[GFN1-xTB (tight binding)] InAlGa2P4 (indium aluminum gallium phosphide) (Pmm2): energy of mixing from InGa3P4 and InAl3P4 in the Pmm2 structure = -33.16 meV/atom
[GFN1-xTB (tight binding)] InAl2GaP4 (Pmm2): energy of mixing from InGa3P4 and InAl3P4 in the Pmm2 structure = -31.93 meV/atom